Simulation summary

the gas-phase reaction SiMe3(NEt2) + NH3 → SiMe3(NH2) + HNEt2 | ωB97M(2)//PBE0-D3(BJ) (remark: not checked against measurements; the barrier from the reactants' complex may be much higher) | one-step activation enthalpy at 298 K relative to the separated reactants: 141.8 kJ mol⁻¹
gas-phase reaction of Ti(N(CH3)2)4 with Si2H6 to form Ti(N(CH3)2)3(SiH3) and SiH3N(CH3)2 | ωB97M-V//ωB97X-D3(BJ) (remark: not checked against measurements; part of the path wasn't followed, so the barrier may be higher) | 298 K activation enthalpy for the singlet channel measured from the separated-reactant asymptote: 77.0 kJ mol⁻¹
oxidative addition PtCl2(CO)(g) + HCl(g) → PtHCl3(CO)(g) | PW6B95-D3(BJ)//ωB97X-D3(BJ) (remark: the same calculation in ωB97M-V missed its lab check on activation energies) | 298 K activation enthalpy for the singlet channel measured from the separated-reactant asymptote: 14.1 kJ mol⁻¹
gas-phase reaction AlMeCl2 + H2O → AlCl2(OH) + CH4 | CCSD(T)//PBE0-D3(BJ) (remark: not checked against measurements; the reactants first form a complex; the barrier from the reactants' complex may be much higher) | one-step activation enthalpy at 298 K relative to the separated reactants: -6.2 kJ mol⁻¹
SiCl(CH3)3 + HCl → SiCl2(CH3)2 + CH4 (gas-phase protonolysis) | ωB97M-V//ωB97X-D3(BJ) (remark: this method missed its lab check on activation energies) | 298 K activation enthalpy for the singlet channel measured from the separated-reactant asymptote: 150.0 kJ mol⁻¹
gas-phase reaction HfCpCl3 + SiH(OSiH3)3 → HfHCpCl2 + SiCl(OSiH3)3, second reactant: a molecular model of a hydride; surface modeled: silica | PW6B95-D3(BJ)//ωB97X-D3(BJ) (remark: not checked against measurements; the saddle lies below the separated products; another of the model's groups binds in the highest saddle, which may lie too low) | 298 K activation enthalpy for the singlet channel measured from the separated-reactant asymptote: 49.9 kJ mol⁻¹
gas-phase reaction PH2I → PH + HI | ωB97M(2)//PBE0-D3(BJ) (remark: not checked against measurements; the products need a change of spin) | ΔH‡ (298 K), one step: 283.8 kJ mol⁻¹
gas-phase ligand exchange between MoOF4 and Si2H6 to form MoH(O)F3 and SiH3SiH2F | ωB97M-V//ωB97X-D3(BJ) (ωB97X-V for some structures) (remark: not checked against measurements) | 298 K activation enthalpy for the singlet channel measured from the separated-reactant asymptote: 76.7 kJ mol⁻¹
HfF4 + HCl → HfClF3 + HF (gas-phase protonolysis) | PW6B95-D3(BJ)//ωB97X-D3(BJ) (remark: the same calculation in ωB97M-V missed its lab check on activation energies; the saddle lies below the separated products) | 298 K activation enthalpy for the singlet channel measured from the separated-reactant asymptote: 12.1 kJ mol⁻¹
In(CH3)3 + HI → In(CH3)2I + CH4 (gas-phase protonolysis) | CCSD(T)//ωB97X-D3(BJ) (remark: the same calculation in ωB97M-V missed its lab check on activation energies; its basis overbinds saddles with such heavy atoms, so the barrier is probably too low) | 298 K activation enthalpy for the singlet channel measured from the separated-reactant asymptote: 4.0 kJ mol⁻¹
the gas-phase abstraction Al(CH3CH(CH3)O)(CH3)2 + CH3 → Al(CH3CH(CH2)O)(CH3)2 + CH4 | r2SCAN-D4//ωB97X-D3(BJ) (remark: the same calculation in ωB97M-V missed its lab check on activation energies) | 298 K activation enthalpy for the doublet channel measured from the separated-reactant asymptote: 36.4 kJ mol⁻¹
gas-phase reaction VI4 + H2O → VI3(OH) + HI | PBE0-D3(BJ) (remark: not checked against measurements; the barrier from the reactants' complex may be much higher) | one-step activation enthalpy at 298 K relative to the separated reactants: 40.0 kJ mol⁻¹ | entropic term ΔS‡ of the one-step barrier at 298 K and 1 bar, measured from separated reactants: -126 J/(mol K)
the gas-phase protolysis SiHCl3 + CH3CH(CH3)OH → SiHCl2OCH(CH3)2 + HCl | r2SCAN-D4//ωB97X-D3(BJ) (remark: the same calculation in ωB97M-V missed its lab check on activation energies) | 298 K activation enthalpy for the singlet channel measured from the separated-reactant asymptote: 31.2 kJ mol⁻¹
the gas-phase reaction ZrCp(NMe2)3 → ZrCpH(NMe2)2 + MeN=CH2 | ωB97M-V//PBE0-D3(BJ) (remark: not checked against measurements) | ΔH‡ (298 K), one step: 181.8 kJ mol⁻¹ | Gibbs free energy of activation at 298 K and 1 bar (one step): 187 kJ mol⁻¹ | Gibbs free energy of activation at 500 K and 1 bar (one step): 189 kJ mol⁻¹ | Gibbs free energy of activation at 700 K and 1 bar (one step): 192 kJ mol⁻¹
gas-phase reaction Ni(Me-amd)2 → Ni(CH3NC(CH3)NCH2) + HMe-amd, HMe-amd: N,N'-dimethylacetamidine, Me-amd: N,N'-dimethylacetamidinate | PBE0-D3(BJ) (remark: the same calculation in ωB97M-V missed its lab check on main-group barriers; the saddle lies below the separated products; a bond opens before this saddle, over an unknown barrier) | enthalpy of activation at 298 K for a single step: 211.3 kJ mol⁻¹ | Eyring activation entropy at 298 K and 1 bar (single step): -15 J/(mol K)
gas-phase reaction MoCp2 + SiH3OH → MoH(OSiH3)Cp2, second reactant: a molecular model of a lone silanol, in its smallest model; surface modeled: silica | r2SCAN-D4//ωB97X-D3(BJ) (remark: not checked against measurements) | Δ‡H at 298 K (triplet PES, referenced to separated reactants): 74.8 kJ mol⁻¹